With rev-vdW-DF2 with spin-orbit coupling, we obtain for a 5-layer stack of WSe2 in AbA BcB CbC AcA CaC stacking (atomic planes listed from the bottom, A/B/C for anions and a/b/c for cations) (remark: not checked against measurements) a conduction-band minimum (CBM) located 0.56 of the way from Γ to K, measured from the upper-surface vacuum level of -4.070 eV, a layer-projected weight of the conduction band minimum (CBM) on layer 1 from the bottom of 2 %, a layer-projected weight of the conduction band minimum (CBM) on layer 2 from the bottom of 8 %, a layer-projected weight of the conduction band minimum (CBM) on layer 3 from the bottom of 32 %, a layer-projected weight of the conduction band minimum (CBM) on layer 4 from the bottom of 47 % and a layer-projected weight of the conduction band minimum (CBM) on layer 5 from the bottom of 11 %.
With HSE06 on r2SCAN+rVV10 geometries, we obtain for a 5-layer stack of MoS2 in AbA BcB AbA BaB AbA stacking (sites lettered from the bottom, anions in capitals) (remark: not checked against measurements) a conduction band minimum at K relative to the top vacuum level of -4.218 eV, a layer-projected weight of the conduction band minimum (CBM) on layer 1 from the bottom of 0.00 %, a layer-projected weight of the conduction band minimum (CBM) on layer 2 from the bottom of 0.00 %, a layer-projected weight of the conduction band minimum (CBM) on layer 3 from the bottom of 50 %, a layer-projected weight of the conduction band minimum (CBM) on layer 4 from the bottom of 50 % and a layer-projected weight of the conduction band minimum (CBM) on layer 5 from the bottom of 0.00 %.
Calculations on a 5-layer stack of BN in Ab Ca Ac Cb Bc stacking (sites lettered from the bottom, anions in capitals) with r2SCAN+rVV10 (remark: not checked against measurements) yield a M-valley conduction band edge E$_c$ relative to the vacuum level on the upper side of -1.172 eV, a layer-projected weight of the conduction band minimum (CBM) on layer 1 from the bottom of 2 %, a layer-projected weight of the conduction band minimum (CBM) on layer 2 from the bottom of 9 %, a layer-projected weight of the conduction band minimum (CBM) on layer 3 from the bottom of 26 %, a layer-projected weight of the conduction band minimum (CBM) on layer 4 from the bottom of 41 % and a layer-projected weight of the conduction band minimum (CBM) on layer 5 from the bottom of 23 %.